First-principles data

crystal & space group & system & method & remark & result \\
\hline
SiMe3Cl adsorbed on Si(100)-(2×1), with one H on each dimer atom & - & coverage 0.85 per nm², intact & RPBE-D3//r2SCAN+rVV10 & not checked against measurements & ΔE_ads (negative means binding) -0.30 eV \\
Pd2Al3 & P-3m1 & cleavage on the (0001) plane, D513 structure, cut between atomic planes 1.50 Å apart, with Al outermost on both sides & DFT (r2SCAN) & - & number of broken bonds per unit area 32.5 per nm²; longitudinal modulus along the plane normal 285 GPa \\
bare TiN(100) & - & reaction [C4H9S]* + HfCl4 → Cl* + [C4H9S]HfCl3 at a full inhibitor layer of butanethiol (bound by BuSH → C4H9S* + ½ H2; 5.6 per nm²), less one molecule per cell,, 1.78 nm² cell & rev-vdW-DF2//r2SCAN+rVV10 & not checked against measurements; from a constrained structure, not a true saddle; the constraint may raise the top; the products lie above the transition state; the reference layer relaxed to a lower form & energy of the transition state with respect to the separated reactants 0.79 eV \\
amorphous indium gallium oxide with an atomic In:Ga ratio of 2:1 & - & H atom (of a hydroxyl; nearest O at 0.995 and 1.63 Å; its O has In at 2.08 Å (which has 6 O), In at 2.18 Å (5 O)) at interstitial H (charge -1; as a hydroxyl; nearest metals In at 2.5 Å, Ga at 2.5 Å, In at 2.6 Å, In at 2.6 Å and In at 2.9 Å) & LAK on r2SCAN geometries & such values missed their lab check, which had only other elements; a learned potential made the glass; it may ionize in a larger cell; metals trap two of the electrons, and in HSE06 such forms are almost never as stable as charge +1; includes a lasting rearrangement of the glass & C_Q(²H) 0.192 MHz; EFG tensor asymmetry 0.11 \\
PH2 adsorbed on the (110) facet of Mo3Si with Si as the terminating layer & - & - & rev-vdW-DF2 & - & net adsorbate charge (Bader partitioning of the electron density) -0.37 e; work-function difference between the surface with and without the adsorbate, one adsorbate per 1.35 nm² -0.07 eV; largest harmonic frequency of the adsorbed species 2221 cm-1 \\
gas-phase oxidative addition Pt(CH3)2(cod) + SiH2Cl2 → PtH(SiHCl2)(CH3)2(cod) & - & cod: 1,5-cyclooctadiene & ωB97M-V//ωB97X-D3(BJ) & this method missed its lab check on activation energies & enthalpy of activation at 298 K (singlet pathway, from separated reactants) 44.3 kJ mol⁻¹ \\
N adsorbed on clean Cu(100), coverage 15.8 nm⁻² & - & reaction 1/2 N2(g) → N(surface), 1.01 nm² cell & RPBE//r2SCAN+rVV10 & r2SCAN+rVV10 missed its lab check; a rebuilt layer, which a real surface needn't reach & coverage-averaged reaction energy, 0 → this coverage 1.34 eV; average ΔE of reaction over the coverage range from 11.8 per nm² to the present coverage 1.10 eV \\
oxygen replacing one silicon atom 4.5 Å beneath the tetragonal MoSi2(110) surface terminated by molybdenum and silicon & - & - & r2SCAN+rVV10 on rescaled rev-vdW-DF2 geometries & the same calculation in rev-vdW-DF2 missed its lab check on pure metals & substitution energy of O for Si (O referenced to gas-phase H2O minus H2, Si to solid Si) 3.91 eV \\
gaseous Rh(acac)2 & - & name: bis(acetylacetonato)rhodium & PBE0-D3(BJ)//ωB97X-D3(BJ) & not checked against measurements; a ground state's spin is unsure & adiabatic ionization energy 7.34 eV \\
amorphous phase of In-Ga-Zn-O with 3:1:2 cation stoichiometry & - & O atom (bonded to 1 In and 2 Ga at 1.83 to 2.16 Å), defect-free, quenched sample 7 & LAK on r2SCAN geometries & such values missed their lab check; a learned potential made the glass & ¹⁷O quadrupolar coupling constant C_Q 5.01 MHz \\
am-In2O3 & - & 72 In atoms, defect-free, quenched sample 3 & DFT (r2SCAN) & not checked against measurements; a learned potential made the glass & initial-state In 1s core-level shift (CLS) from the mean binding energy of all In sites, averaged over the 3 with 4 O nearest neighbours 0.34 eV; initial-state In 1s core-level shift (CLS) from the mean binding energy of all In sites, averaged over the 33 with 5 O nearest neighbours 0.07 eV; initial-state In 1s core-level shift (CLS) from the mean binding energy of all In sites, averaged over the 36 with 6 O nearest neighbours -0.09 eV \\
the gas-phase dissociative ionization e⁻ + AlCl(NEt2) → Al(NEt2) + Cl⁺ + 2 e⁻ & - & - & CCSD(T)//ωB97X-D3(BJ) & not checked against measurements & thermochemical threshold Eth(0 K) 16.22 eV \\
an antiparallel bilayer of PtSe2 in AbC AcB stacking & - & sites lettered from the bottom, anions in capitals & r2SCAN+rVV10 & not checked against measurements & VB maximum position w.r.t. the vacuum above the slab (at 0.24 of the Γ→K segment) -5.403 eV; VBM weight on layer 1 from the bottom 52 %; VBM weight on layer 2 from the bottom 48 %; EC − E_vac (vacuum above, CBM at k = Γ + 0.50(M − Γ)) -4.555 eV; fraction of the CBM state localized on layer 1 from the bottom 46 %; fraction of the CBM state localized on layer 2 from the bottom 54 % \\
cod adlayer on Ru(0001) & - & 1.02 nm² cell, cod: 1,5-cyclooctadiene & r2SCAN+rVV10//rev-vdW-DF2 & not checked against measurements & mean energy of adsorption per adsorbed species at 1.0 nm⁻² (more negative = stronger binding, zero = unbound) -2.85 eV; mean energy of adsorption per adsorbed species at 2.0 nm⁻² (more negative = stronger binding, zero = unbound) -2.28 eV; mean energy of adsorption per adsorbed species at 2.9 nm⁻² (more negative = stronger binding, zero = unbound) -2.04 eV; mean energy of adsorption per adsorbed species at 3.9 nm⁻² (more negative = stronger binding, zero = unbound) -1.44 eV \\
trimethylaluminium adsorbed on the Ge(111) surface with each topmost Ge bonded to a single H & - & coverage 0.80 per nm², intact & r2SCAN+rVV10 & not checked against measurements & adsorption energy with respect to half a free trimethylaluminum dimer 0.11 eV \\
3C-SiC & - & substitutional O impurity at the C site, charge +2 & DFT (PBEsol) & - & on-site IFC of O (isotropic) 8.1 eV/Å² \\
Ir(111), with a quarter layer of O in fcc hollows (2×2) & - & C atom (bonded to H and 2 C, and to O of the surface) of intact adsorbed benzene, coverage 0.98 per nm² & RPBE ΔSCF on r2SCAN+rVV10 geometries & not checked against measurements; a bond of the surface opens & core-level C 1s binding-energy shift (relative to C bonded to H and 2 C in gaseous C6H6, after adding the adsorbate-free surface's work function) 0.66 eV \\
β-Si3N4 & P63/m, hexagonal & complex of a substitutional P impurity at the Si site and a substitutional C impurity at the N site, charge 0, C1 symmetry, atom: the defect's C, with 1 P and 2 Si as neighbours & DFT (r2SCAN) & - & ωE (stiffest axis, all other atoms clamped) 1061 cm-1; ν̃_E (intermediate-stiffness axis, all other atoms fixed) 952 cm-1; ν̃_E (softest axis, all other atoms fixed) 423 cm-1 \\
gaseous SiH(NH2)2 & - & name: diamidohydridosilicon & ωB97M-V without VV10//ωB97X-D3(BJ) & - & molecular dipole moment 1.08 D \\
gaseous TaEt & - & name: ethyltantalum & PBE0-D3(BJ)//ωB97X-D3(BJ) & the singlet is spin-contaminated, so the true gap is probably about twice this & ΔE(triplet → singlet) excluding zero-point energy 0.23 eV \\
gaseous Sn(CH2Ph)Cl3 & - & name: (benzyl)trichlorotin & r2SCAN-D4//ωB97X-D3(BJ) & not checked against measurements & VIE 8.72 eV; adiabatic ionization energy 8.40 eV; VEA 0.68 eV; adiabatic electron affinity Eea 2.06 eV; vertical detachment energy of the anion 3.31 eV \\
amorphous In-Ga-Zn oxide (In:Ga:Zn = 3:1:1) & - & O atom (bonded to 2 In and 2 Zn; 2.86 Å from the defect) at an O vacancy holding one H (charge -1; as H on metal; the missing O was bonded to 2 In and 1 Zn; nearest metals In at 1.6 Å, In at 2.1 Å, In at 2.2 Å, Zn at 2.6 Å and Zn at 3.1 Å) & LAK on r2SCAN geometries & such values missed their lab check; a learned potential made the glass; it may ionize in a larger cell; metals trap two of the electrons, and in HSE06 such forms are almost never as stable as charge +1 & ¹⁷O quadrupolar coupling constant C_Q -2.31 MHz \\
reaction Mo(C6H6)(CO)3* → Mo(cyclo[CCHCHCHCHCH])(CO)3* + H* on Mo(110) precovered with 11.4 O per nm² & - & 1.75 nm² cell & harmonic transition-state theory on rev-vdW-DF2 & this method missed its lab check on clean surfaces' barriers; the layer has a lower arrangement that the search missed; the layer rearranges into a higher form than its reference, and a lower one may exist & 300 °C reverse rate constant per site at unit coverages, log10(k/s⁻¹) 0.8; log10(sr) at 300 °C, with sr the reactive sticking coefficient without blocking by the layer -5.8 \\
amorphous In-Ga-Zn oxide (In:Ga:Zn = 2:2:1) & - & In atom (bonded to 6 O at 2.10 to 2.29 Å), defect-free, quenched sample 1 & DFT (r2SCAN) & such values missed their lab check, which had only other elements; a learned potential made the glass & ¹¹⁵In quadrupolar coupling constant C_Q -222 MHz; EFG tensor asymmetry 0.23 \\